Computed values

Crystal; Case; Functional; Result
[B(OH)3] in water; trigonal planar, singlet; B3LYP-D4/C-PCM with no outer waters; "bond distance d(O–H) for the H with the most positive atomic charge 0.969 Å; zero-point vibrational energy (ZPVE) 124.5 kJ/mol; symmetric B–L stretch frequency (harmonic) 874 cm⁻¹; B coordination number 3"
aqueous [PbCl2(OH)]⁻ ion; trigonal-pyramidal shape, multiplicity 1; B3LYP-D4/C-PCM with no outer waters; "bond distance d(O–H) for the H with the most positive atomic charge 0.970 Å; zero-point vibrational energy (ZPVE) 33.0 kJ/mol; Pb coordination number 3"